DFT results

formula  space group  system  theory  remark  result
Sc2Pt2Ge3  Cmcm  -  r2SCAN+rVV10  -  calculated band gap 0.0 eV
PbSnSeTe  Pmm2  +2.4% biaxial strain in the (001) plane  SOGGA  -  calculated band gap 0.0 eV
Ca3MgS4  Cmmm  -  evGW0@PBEsol  -  calculated band gap 4.5 eV
MgCu2F12  P-4m2  -  r2SCAN+D3(BJ)  -  density 3.317 g/cm³; mean distance to the nearest neighbour 1.808 Å; lattice constant a 5.583 Å; lattice constant c 6.093 Å; mean distance from the Cu site to its 6 nearest neighbours 1.783 Å
C2H16B9N  P21  -  r2SCAN+D3(BJ)  doubtful: the cell isn't fully relaxed  formation energy -0.1 eV per atom
V5CoSi2  P-4m2  +3.6% uniaxial strain along [110], other dimensions held  LDA  -  density of states within about 0.2 eV of the Fermi level 0.803 states/eV per atom
NbP2  C2/m  -  optB88-vdW  -  volume 16 Å³ per atom
ScPd3B  Pm-3m  on the lattice of LaPd3B  LDA (VWN)  -  density of states within about 0.2 eV of the Fermi level 0.796 states/eV per atom
AlGa4NP4  R3m  on the lattice of AlGa4NAs4  HISS+SOC  -  calculated smallest direct gap 1.034 eV
Co2MnPd  P4/nmm  -  LDA  -  bulk modulus 229 GPa
RbHSe  P21/m  -  PBE0  -  calculated band gap 4.3 eV
SrRhNiBiSb  P4/nmm  -  r2SCAN  -  volume 22 Å³ per atom